Computed values

monoclinic MnPbS2 (C2/m, No. 12)
functional: PBE
hole eff. mass (directional harmonic avg.): 0.318 m_0
highest spin magnetic moment among all atomic sites: 4.261 μB